Simulation summary

At the PBE+D3(BJ) level, Bi_W (site 2 of 2) in W2MoVS8 in Pmm2, orthorhombic (1 in 4) shows an a of 3.245 Å, a lattice parameter b of 11.92 Å, a cell length c of 5.599 Å, a mean distance between the dopant and its 6 nearest neighbours of 2.615 Å and a relative change in mean atomic volume of 5.721 %.

According to DFT (LDA), ordered BaZr0.5Ti0.5O3 in P4mm, tetragonal has an a of 5.683 Å and a cell length c of 4.123 Å.